Calculated properties

Cu2YO4 (space group C2/c)
functional: r²SCAN+U
atomic volume: 10.9 Å^3/atom